DFT results

At the r²SCAN+rVV10 level, K2CeYTe4 (P2/m) shows a net magnetization of 0.00 μB per atom.
According to r2SCAN, Zr2Mn2Sn (Cmmm) has a net magnetization of 0.00 μB per atom.
According to r2SCAN, CeCoSiN (P4/nmm) has a net magnetization of 0.00 μB per atom.
According to r2SCAN, VCo5Ga4 (P4/mmm) has a net magnetization of 0.00 μB per atom.